Simulation summary

At the r2SCAN+rVV10 level, Fm-3m NdS(100) on Fm-3m NiO(100) shows a shortest distance across of 2.35 Å and an interface dipole of -1.49 eV.
According to r2SCAN+rVV10 with HSE06 band edges, CdSe(110) (F-43m) on CdS(110) (F-43m) (remark: this method missed its lab check) has a conduction offset (film less substrate) of -0.11 eV.